Simulation summary

With RPBE, we obtain for Cu_Ti at the Σ5 (310)[001] symmetrical tilt grain boundary in B1 TiN (1 solute atom per 0.57 nm²) (remark: not checked against measurements) an energy of the solute at its most stable segregation site minus that on a substitutional site in bulk TiN of -0.95 eV.